Computed values

[r²SCAN] Au2GeP2 [C2/m, No. 12]: electron occupation of the 5d subshell per gold atom = 9.6, DOS-weighted average of E − EF over occupied Au 5d states = -4.46 eV, electron occupation of the 4s subshell per germanium atom = 1.5, DOS-weighted average of E − EF over occupied Ge 4s states = -8.54 eV, electron occupation of the 4p subshell per germanium atom = 2.6, DOS-weighted average of E − EF over occupied Ge 4p states = -3.97 eV
[r²SCAN] cesium magnesium uranium oxide (Cs2MgU3O12) [R-3m, No. 166]: electron occupation of the 2p subshell per oxygen atom = 4.5, DOS-weighted average of E − EF over occupied O 2p states = -2.12 eV
[r2SCAN+rVV10] francium lithium tantalum sulfide (Fr2LiTaS4) [Fddd, No. 70]: electron occupation of the 5d subshell per tantalum atom = 3.7, electron occupation of the 3p subshell per sulfur atom = 4.8, DOS-weighted average of E − E_VBM over occupied S 3p states = -1.44 eV
[r²SCAN] LaPtAgAl5 intermetallic [Imm2, No. 44]: electron occupation of the 4d subshell per silver atom = 9.7, DOS-weighted average of E − EF over occupied Ag 4d states = -6.47 eV, electron occupation of the 3p subshell per aluminum atom = 2.2, DOS-weighted average of E − EF over occupied Al 3p states = -3.73 eV
[r²SCAN] SrPdAg2In intermetallic [Imm2, No. 44]: electron occupation of the 5p subshell per indium atom = 2.3, DOS-weighted average of E − EF over occupied In 5p states = -2.69 eV
[r2SCAN+U] Sr2MnSbO6 [I4/m]: electron occupation of the 2p subshell per oxygen atom = 5.2, DOS-weighted average of E − E_VBM over occupied O 2p states = -3.12 eV
[r²SCAN] BaCu2Sn [P63/mmc]: electron occupation of the 5p subshell per barium atom = 6.0, DOS-weighted average of E − EF over occupied Ba 5p states = -14.30 eV, electron occupation of the 3d subshell per copper atom = 9.8, DOS-weighted average of E − EF over occupied Cu 3d states = -3.31 eV, electron occupation of the 5s subshell per tin atom = 1.5, DOS-weighted average of E − EF over occupied Sn 5s states = -8.07 eV
[r2SCAN+rVV10] cesium scandium uranium telluride (Cs2Sc2UTe6) [C2/m, No. 12]: electron occupation of the 5s subshell per tellurium atom = 1.8, DOS-weighted average of E − E_VBM over occupied Te 5s states = -10.58 eV, electron occupation of the 5p subshell per tellurium atom = 4.7, DOS-weighted average of E − E_VBM over occupied Te 5p states = -2.09 eV
[r2SCAN+rVV10] sodium thallium calcium iodide (Na3Tl3CaI8) [R-3m, No. 166]: electron occupation of the 6s subshell per thallium atom = 2.0, DOS-weighted average of E − E_VBM over occupied Tl 6s states = -4.08 eV, electron occupation of the 6p subshell per thallium atom = 0.9, electron occupation of the 5p subshell per iodine atom = 5.5, DOS-weighted average of E − E_VBM over occupied I 5p states = -1.65 eV
[r2SCAN+rVV10] silver tin chloride (Ag3SnCl7) [Cm, No. 8]: electron occupation of the 4d subshell per silver atom = 9.9, DOS-weighted average of E − E_VBM over occupied Ag 4d states = -2.01 eV, electron occupation of the 5s subshell per tin atom = 1.1, DOS-weighted average of E − E_VBM over occupied Sn 5s states = -9.11 eV, electron occupation of the 5p subshell per tin atom = 1.8, electron occupation of the 3p subshell per chlorine atom = 5.5
[r2SCAN+rVV10] cerium ytterbium selenide (CeYbSe3) [Cmcm, No. 63]: electron occupation of the 5d subshell per cerium atom = 1.9, electron occupation of the 4f subshell per cerium atom = 1.1, DOS-weighted average of E − EF over occupied Ce 4f states = -0.48 eV, electron occupation of the 5d subshell per ytterbium atom = 1.9, electron occupation of the 4f subshell per ytterbium atom = 13.4, DOS-weighted average of E − EF over occupied Yb 4f states = -1.20 eV
[r2SCAN+rVV10] rubidium indium gallium iodide (RbInGa2I8) [P-3, No. 147]: electron occupation of the 4p subshell per rubidium atom = 6.0, DOS-weighted average of E − E_VBM over occupied Rb 4p states = -11.09 eV, electron occupation of the 5s subshell per indium atom = 1.9, DOS-weighted average of E − E_VBM over occupied In 5s states = -2.63 eV, electron occupation of the 5p subshell per indium atom = 1.0, electron occupation of the 4s subshell per gallium atom = 1.1
[r²SCAN] Sr3Pd3Ga8 [Immm]: electron occupation of the 4d subshell per palladium atom = 9.4, DOS-weighted average of E − EF over occupied Pd 4d states = -3.17 eV, electron occupation of the 4s subshell per gallium atom = 1.2, DOS-weighted average of E − EF over occupied Ga 4s states = -6.36 eV, electron occupation of the 4p subshell per gallium atom = 2.3, DOS-weighted average of E − EF over occupied Ga 4p states = -2.81 eV
[r²SCAN] Bi2LaO4Te [P4/mmm, No. 123]: electron occupation of the 5p subshell per tellurium atom = 4.4, DOS-weighted average of E − EF over occupied Te 5p states = -1.23 eV
[r²SCAN] Sr2Zn6Sn3 [P-62m]: electron occupation of the 3d subshell per zinc atom = 10, DOS-weighted average of E − EF over occupied Zn 3d states = -7.60 eV, electron occupation of the 5s subshell per tin atom = 1.7, DOS-weighted average of E − EF over occupied Sn 5s states = -7.81 eV, electron occupation of the 5p subshell per tin atom = 4.1, DOS-weighted average of E − EF over occupied Sn 5p states = -2.64 eV
[r²SCAN] yttrium scandium copper germanide (YSc2Cu4Ge4) [Immm, No. 71]: electron occupation of the 4s subshell per germanium atom = 1.4, DOS-weighted average of E − EF over occupied Ge 4s states = -9.24 eV, electron occupation of the 4p subshell per germanium atom = 3.4, DOS-weighted average of E − EF over occupied Ge 4p states = -3.23 eV